hydroxylated α-cristobalite SiO2(101) (single silanols, 4.9 OH/nm²), band of the skeletal bend at C bonded to Mo and O (mixed with the skeletal bend at Mo bonded to five C and O; the 2nd highest in wavenumber of 4 such; 3 modes per cell) at the reacting site after the step Mo(CO)6 → Mo(CO)5* + CO, 1.6 nm² cell by rev-vdW-DF2 (remark: such values missed their lab check in r2SCAN+rVV10; the product may have lower forms) -> harmonic wavenumber (intensity-weighted mean) 536 cm-1
c-Si, H(i)–V(Si) complex, charge +1, C3v symmetry, local vibrational mode: the 2nd highest of 2, a bend or wag of H across its bond to Si, 2-fold degenerate by DFT (r2SCAN) -> harmonic wavenumber 613 cm-1, harmonic wavenumber (64-site cell, one k-point) 612 cm-1